{"compound": "Ga4N3P", "system": "(11-20)-oriented film, about 8 Å thick (on the ordered crystal's own axes), with As for the outermost P", "method": "BEEF-vdW", "computed bandgap [eV]": 0.5}
{"compound": "monoclinic ordered In0.8Al0.2P0.4As0.6", "space_group": "Cm", "system": "(010) surface, 8.4 Å film", "method": "HISS", "computed bandgap [eV]": 2.1}
{"compound": "tetragonal Ca2BeN2", "space_group": "I4/mmm", "method": "HSE06", "computed bandgap [eV]": 2.0}
{"compound": "orthorhombic In3P2Sb", "space_group": "Cmc2_1", "system": "(110) surface, 4.2 Å film", "method": "GW (G0W0@r2SCAN)", "computed bandgap [eV]": 3.3}
{"compound": "W5Ag", "system": "(010)-oriented film, about 14 Å thick ({100} on the underlying cubic axes), with Re for the outermost W", "method": "HSE12s", "computed bandgap [eV]": 0.0}
{"compound": "In5AsSb4", "space_group": "I-4", "system": "(100) surface, 10.2 Å film", "method": "HSE06", "remark": "doubtful: the cells may differ in a second way, such as a distortion that only some of them made, so their differences needn't come from the stated change", "computed bandgap [eV]": 1.3}
{"compound": "tetragonal Ti2TaFe", "space_group": "P4/mmm", "system": "(110) surface, 6.3 Å film", "method": "PBEsol", "computed bandgap [eV]": 0.0}
{"compound": "Mg2Cu", "space_group": "Fddd", "system": "(010) surface, 4.5 Å film", "method": "PBEsol", "computed bandgap [eV]": 0.0, "experimental value": "bulk Mg2Cu (Fddd): band gap 0 eV (metallic, no gap)"}